Simulation summary

According to PBEsol, HfTi4N5 [R-3m] (+1% biaxial strain in the (0001) plane) has an out-of-plane strain ε_⊥ for the (0001) orientation of -0.750 %.